DFT results

Y6RuI10 (space group P-1) was studied in HSE06 under pressure (with r2SCAN+rVV10's cells and pressures), where its least direct HSE06 gap's slope with the logarithm of the volume equals 1.28 eV.
Within HSE06 under pressure (with r2SCAN's cells and pressures), N2SeTh2 (space group P-3m1) is found to have a least direct HSE06 gap's slope with the logarithm of the volume of -1.24 eV.
Within HSE06 under pressure (with r2SCAN's cells and pressures), AlAuHf (space group F-43m) is found to have a least direct HSE06 gap's slope with the logarithm of the volume of -0.23 eV.
Within HSE06 under pressure (with r2SCAN's cells and pressures), scheelite-type AgO4Re is found to have a least direct HSE06 gap's slope with the logarithm of the volume of 4.97 eV.